Computed values

Calculations on B1 CaPo with r2SCAN+rVV10 yield a magnetic moment per atom of 0.00 μB/atom.

Calculations on Br6 Na3 Y1 [C2/m] with r2SCAN+rVV10 yield a formation energy of -1.92 eV per atom.

Calculations on I1 In1 O6 Zn1 [P321] with HSE06+D3 yield a formation energy of -0.97 eV per atom.

Calculations on PbCu2SiS4 [P3121] with HSE06 yield a calculated lowest direct bandgap of 2.49 eV.